formula & symmetry & system & method & remark & result & experimental value \\
\hline
CuZnAlSe3 & Cm & - & AM05 & - & formation energy -0.54 eV/atom & - \\
R-Nb2O5 & C2/m & +1.5% biaxial strain in the (100) plane, other dimensions held & r²SCAN+rVV10 & - & hole mass (harmonic mean over directions) 1.964 m_e; energy relative to the unstrained cell 6.589 meV/atom; mean in-plane stress, positive in tension 4.748 GPa & - \\
K2Ge2H4ICl & Pm & - & SevenNet-l3i5+D3(BJ) (machine-learned potential) & doubtful: it relaxed to a cell whose proportions differ from the given one's by over 8% & lowest optical phonon at the zone centre (negative if imaginary) 32.07 cm⁻¹ & - \\
SnP & R-3m & - & r²SCAN+D3(BJ) & - & calculated band gap 0.00 eV & - \\
Y3PSb2 & P-3m1 & - & r²SCAN & - & density of states within about 0.2 eV of the Fermi level 0.130 states/eV per atom & - \\
BaZnS2O8 & P-3 & - & GGA-PBEsol & - & static dielectric constant 9.2 & - \\
Pb3In2O5Se & P4/mmm & - & EV93 & doubtful & mean electronic relative permittivity 9.071; long-wavelength refractive index (mean over directions) 3.012 & - \\
BaTl2Se2O8 & R-3m & - & HSE & - & volume 17.8 Å³/atom & - \\
BaCa6 & R-3 & - & HSEsol & - & volume 45.3 Å³/atom & - \\
Ta2Co7 & C2/m & - & r²SCAN & doubtful & density of states within about 0.2 eV of the Fermi level 0.950 states/eV per atom & - \\
SiO2 & P6322 & -2% uniaxial strain along [1-100] & HSE & - & mean electron effective mass 0.57 m_e & SiO2 (amorphous): electron mass 0.5 m_e (film, tunnelling effective mass, thermally grown thin oxide, Fowler-Nordheim tunnelling) \\
Ge2Se3 & Pnma & on the lattice of Ge2S3 & rev-vdW-DF2 & - & density of states within about 0.4 eV of the Fermi level 0.271 states/eV per atom & - \\